DFT results

Ba2AgAu4Sn3 in P-4m2 by r²SCAN -> nearest-neighbour Au–Sn distance 2.73 angstrom, nearest-neighbour Ag–Au distance 2.79 angstrom, nearest-neighbour Ba–Ag distance 3.66 angstrom